First-principles data

crystal & case & functional & ¹³C hyperfine tensor eigenvalue with the smallest absolute value [MHz] & ¹³C hyperfine tensor eigenvalue with the second-largest absolute value [MHz] & ¹³C hyperfine tensor eigenvalue with the largest absolute value [MHz] & core polarisation term of the ¹³C isotropic HFCC [MHz] \\
\hline
4H-silicon carbide & Mg$_{\mathrm{Si}}$, 4H polytype, charge +1, spin 3/2, on the quasi-cubic site of Si, about C3v symmetry, nucleus: C with 4 Si at 1.88 to 1.90 Å, 2.93 Å from the atom with the most spin, mean of 3 alike & DFT-HSE06 & 1.93 & 2.08 & 7.83 & -2.06 \\